First-principles data

At the PBE+D3(BJ) level, WMo2SnSe8 (P-6m2) shows a mass per unit volume of 7.462 g/cm3, an average nearest-neighbor distance ⟨dNN⟩ of 2.593 Å, a length of lattice vector a of 3.341 Å, a c lattice constant of 25.92 Å and an average distance from the Sn site to its 6 nearest neighbors of 2.749 Å.
At the DFT (r2SCAN) level, In4AlBN6 (P3m1) shows a mass per unit volume of 6.110 g/cm3, an average nearest-neighbor distance ⟨dNN⟩ of 1.939 Å, a length of lattice vector a of 3.336 Å, a c lattice constant of 16.39 Å and an average distance from the In site to its 4 nearest neighbors of 2.117 Å.
At the DFT (r2SCAN) level, Cd5Hg3Te8 (Pm) (Pm ordering, 54% unlike pairs) shows a mass per unit volume of 6.402 g/cm3, an average nearest-neighbor distance ⟨dNN⟩ of 2.840 Å, a length of lattice vector a of 8.019 Å, a b-axis lattice constant of 4.644 Å, a c lattice constant of 15.21 Å and a β (conventional cell) of 90.00 deg.
At the DFT (LDA) level, Pb2SiC (R3m) shows a mass per unit volume of 8.236 g/cm3, an average nearest-neighbor distance ⟨dNN⟩ of 2.195 Å, a length of lattice vector a of 3.553 Å, a c lattice constant of 25.14 Å and a mean distance between the Pb site and its first-shell neighbors of 2.759 Å.